First-principles data

The point defect $\mathrm{Ge_{Se}}$ in 2H-molybdenum diselenide (P6$_{3}$/mmc, No. 194) was studied in r2SCAN+rVV10 (remark: this charge state isn't settled), where its d$_{min}$(Ge–Mo), q = 0 equals 2.48 Å and its off-center displacement of Ge (charge state 0) equals 0.03 Å.